First-principles data

MgAg2Cu (I4/mmm, tetragonal), (110) biaxial strain, ε = -1.2%; PET-OMAD-S (machine-learned potential); lowest optical phonon frequency at Γ (imaginary shown as negative): 97.12 cm⁻¹
hafnium disulfide (R-3m, rhombohedral); HSE06+D3; lowest optical phonon frequency at Γ (imaginary shown as negative): 158.2 cm⁻¹
vacancy-ordered double perovskite rubidium hexachlorotitanate; r2SCAN; lowest optical phonon frequency at Γ (imaginary shown as negative): 42.38 cm⁻¹; direction-averaged optical dielectric constant: 3.109; static refractive index n(0) averaged over directions: 1.763; optical anisotropy Δn (ne − no): 0.000
BiSb3S4Te2 (Cm, monoclinic), +1% strain applied along the [010] axis; r2SCAN+D3(BJ); lowest optical phonon frequency at Γ (imaginary shown as negative): -29.80 cm⁻¹
corundum-type indium(III) sulfide, sheared by +4.5% between the [0001] and [1-100] axes; r2SCAN; lowest optical phonon frequency at Γ (imaginary shown as negative): 62.99 cm⁻¹
TaVCu6Zn4 (I4/mmm), at 5 GPa; MACE-MPA-0 (machine-learned potential); lowest optical phonon frequency at Γ (imaginary shown as negative): 83.02 cm⁻¹
Ti2Rh (I4/mmm), -3.6% biaxial strain in the (001) plane; AM05; lowest optical phonon frequency at Γ (imaginary shown as negative): 188.6 cm⁻¹
FrBe2BO3F2 (R32, rhombohedral); PBEsol; lowest optical phonon frequency at Γ (imaginary shown as negative): 61.87 cm⁻¹; direction-averaged optical dielectric constant: 2.420; static refractive index n(0) averaged over directions: 1.556; optical anisotropy Δn (ne − no): -0.063
Al2In2N2PAs (Pmm2, orthorhombic); HISS; lowest optical phonon frequency at Γ (imaginary shown as negative): 93.77 cm⁻¹
Ba2YZrO6 (C2/m), -1.2% biaxial strain in the (001) plane; r2SCAN; lowest optical phonon frequency at Γ (imaginary shown as negative): 56.21 cm⁻¹
TiV4W (F-43m, cubic); r2SCAN; lowest optical phonon frequency at Γ (imaginary shown as negative): 147.3 cm⁻¹
BaSr2TiSn2O9 (P3m1, trigonal); r2SCAN; lowest optical phonon frequency at Γ (imaginary shown as negative): -73.81 cm⁻¹